First-principles data

Crystal	Space group	System	Theory	Result
NbOTe	Pmn2₁, orthorhombic	-	PET-OMat-S (machine-learned potential)	wavenumber of the lowest-lying optical phonon at the Brillouin zone centre (negative if imaginary) 68.93 cm^-1
Hg₃S₂Se	Imm2, orthorhombic	-	r2SCAN+D3(BJ)	wavenumber of the lowest-lying optical phonon at the Brillouin zone centre (negative if imaginary) 16.99 cm^-1
Pb₆Zn₂S₃Se₅	Pm, monoclinic	-	PET-OMAD-S (machine-learned potential)	wavenumber of the lowest-lying optical phonon at the Brillouin zone centre (negative if imaginary) 28.10 cm^-1
Na₃PO₄ (trisodium phosphate)	I-42m, tetragonal	-	r2SCAN	wavenumber of the lowest-lying optical phonon at the Brillouin zone centre (negative if imaginary) 130.1 cm^-1
Hf₂SnGeO₈	P2, monoclinic	-	PET-OMat-S (machine-learned potential)	wavenumber of the lowest-lying optical phonon at the Brillouin zone centre (negative if imaginary) 99.73 cm^-1
BaSrF₄	P4/nmm, tetragonal	under biaxial strain of +1% in the (001) plane	PBEsol	wavenumber of the lowest-lying optical phonon at the Brillouin zone centre (negative if imaginary) 63.17 cm^-1; mean electronic dielectric constant ε_∞ 2.347; long-wavelength refractive index n_∞ averaged over polarisation directions 1.532; birefringence (n_e − n_o) -0.004
RuIrCuNi	P4mm, tetragonal	-	PBEsol	wavenumber of the lowest-lying optical phonon at the Brillouin zone centre (negative if imaginary) 135.5 cm^-1
potarite (PdHg)	P4/mmm	-	r2SCAN	wavenumber of the lowest-lying optical phonon at the Brillouin zone centre (negative if imaginary) 114.6 cm^-1
FePtPdNi	Pmmm, orthorhombic	-	MACE-MPA-0 (machine-learned potential)	wavenumber of the lowest-lying optical phonon at the Brillouin zone centre (negative if imaginary) 114.9 cm^-1
W₂CrTeO₁₂	Imm2, orthorhombic	-	PET-OMat-S (machine-learned potential)	wavenumber of the lowest-lying optical phonon at the Brillouin zone centre (negative if imaginary) -235.7 cm^-1
K2TaNbO6	P4/mmm	-0.5% biaxial strain in the (110) plane	PET-MAD-S 1.6 (machine-learned potential)	wavenumber of the lowest-lying optical phonon at the Brillouin zone centre (negative if imaginary) -183.9 cm^-1
RuAsP	Pmn2₁, orthorhombic	-2.25% strain along [001], no Poisson relaxation	PET-MAD-S 1.6+D3(BJ) (machine-learned potential)	wavenumber of the lowest-lying optical phonon at the Brillouin zone centre (negative if imaginary) 128.5 cm^-1
Hf2ZrSe6	P-31m	at 1.5 GPa	r2SCAN+rVV10	wavenumber of the lowest-lying optical phonon at the Brillouin zone centre (negative if imaginary) 59.94 cm^-1
IrCo₃GeSi₃	R3, rhombohedral	under 2.5 GPa pressure	PBEsol	wavenumber of the lowest-lying optical phonon at the Brillouin zone centre (negative if imaginary) 143.7 cm^-1
MgZnTe2	P3m1	-	PBEsol	wavenumber of the lowest-lying optical phonon at the Brillouin zone centre (negative if imaginary) 35.16 cm^-1
Cd4Zn4STe7	Cm	-	Stillinger-Weber (force field)	wavenumber of the lowest-lying optical phonon at the Brillouin zone centre (negative if imaginary) 45.56 cm^-1
RbBiO2	C2/c	-	PET-OMAD-S (machine-learned potential)	wavenumber of the lowest-lying optical phonon at the Brillouin zone centre (negative if imaginary) 60.16 cm^-1
BPS₄ (boron thiophosphate)	I222, orthorhombic	under biaxial strain of +1.2% in the (001) plane	r2SCAN+D3(BJ)	wavenumber of the lowest-lying optical phonon at the Brillouin zone centre (negative if imaginary) 82.10 cm^-1
half-Heusler HfPtGe	F-43m, cubic	-	PET-MAD-S 1.6+D3(BJ) (machine-learned potential)	wavenumber of the lowest-lying optical phonon at the Brillouin zone centre (negative if imaginary) 170.9 cm^-1
K₄ZnP₂	R-3m, rhombohedral	under biaxial strain of -0.5% in the (0001) plane	PBEsol	wavenumber of the lowest-lying optical phonon at the Brillouin zone centre (negative if imaginary) 53.36 cm^-1
HfSiN₂O	Cc, monoclinic	-	SevenNet-0+D3(BJ) (machine-learned potential)	wavenumber of the lowest-lying optical phonon at the Brillouin zone centre (negative if imaginary) 101.0 cm^-1
SnSi3O8	Fmm2	-	PBEsol	wavenumber of the lowest-lying optical phonon at the Brillouin zone centre (negative if imaginary) -127.3 cm^-1
wurtzite CdSe	P63mc	+1% uniaxial strain along [0001]	PBE	wavenumber of the lowest-lying optical phonon at the Brillouin zone centre (negative if imaginary) 34.66 cm^-1
HfTi₂N₃	P-3m1, trigonal	-	PET-MAD-S 1.6 (machine-learned potential)	wavenumber of the lowest-lying optical phonon at the Brillouin zone centre (negative if imaginary) 129.9 cm^-1
Al3PAs2	P3m1	-	PBEsol	wavenumber of the lowest-lying optical phonon at the Brillouin zone centre (negative if imaginary) 65.32 cm^-1; mean electronic dielectric constant ε_∞ 9.108; long-wavelength refractive index n_∞ averaged over polarisation directions 3.018; birefringence (n_e − n_o) -0.002
CdZnSeTe	P3m1, trigonal	-	PET-OMAD-S (machine-learned potential)	wavenumber of the lowest-lying optical phonon at the Brillouin zone centre (negative if imaginary) 34.36 cm^-1
alpha-quartz SiO2	P3221	-1% biaxial strain in the (0001) plane	PET-OMAD-S (machine-learned potential)	wavenumber of the lowest-lying optical phonon at the Brillouin zone centre (negative if imaginary) 122.1 cm^-1
Al3P2As	P3m1	+2.25% biaxial strain in the (10-10) plane	PET-MAD-S 1.6 (machine-learned potential)	wavenumber of the lowest-lying optical phonon at the Brillouin zone centre (negative if imaginary) 81.27 cm^-1
PbBi2Te4	I-4m2	-	GFN1-xTB (tight binding)	wavenumber of the lowest-lying optical phonon at the Brillouin zone centre (negative if imaginary) -94.16 cm^-1
wurtzite gallium nitride	P6₃mc, hexagonal	+3% [1-100]/[0001] shear strain	Stillinger-Weber (force field)	wavenumber of the lowest-lying optical phonon at the Brillouin zone centre (negative if imaginary) 171.4 cm^-1
Al₅PAs₄	I-4, tetragonal	ε_biax = -4.5% in the (001) plane, all other strains zero	GFN1-xTB (tight binding)	wavenumber of the lowest-lying optical phonon at the Brillouin zone centre (negative if imaginary) 76.59 cm^-1
GeSi₅	P2/m, monoclinic	under 2 GPa pressure	Tersoff (force field)	wavenumber of the lowest-lying optical phonon at the Brillouin zone centre (negative if imaginary) 118.3 cm^-1